{"compound": "Ga4P2AsSb", "space_group": "I-4", "method": "GFN1-xTB (tight binding)", "shear modulus (Hill average) [GPa]": 31.12, "Young's modulus (Hill average) [GPa]": 80.19, "elastic constant C11 [GPa]": 92.06, "elastic constant C12 [GPa]": 48.21, "elastic constant C13 [GPa]": 49.14, "elastic constant C33 [GPa]": 91.45}
{"compound": "CaIrO3", "space_group": "Cmcm", "method": "DFT-PBEsol", "remark": "doubtful", "spin polarisation near the Fermi level [%]": -5.39}